Calculated properties

Task: estimate the MACE-MPA-0 (machine-learned potential) result for a nanosheet of titanium monotelluride (TiTe) in P4/nmm (1 layer) (remark: doubtful: it includes the strain energy of another functional's geometry).
Answer: formation enthalpy -0.62 eV per atom

Task: estimate the r2SCAN result for substitutional P on the N site in antiperovskite tetracobalt nitride (1 in 8).
Answer: near-Fermi-level density of states (DOS, window half-width ≈ 0.4 eV) 0.852 states/eV per atom, spin polarization around the Fermi energy -69.10 %, total magnetization of the cell 50.26 μ_B and maximum local spin moment 2.151 μ_B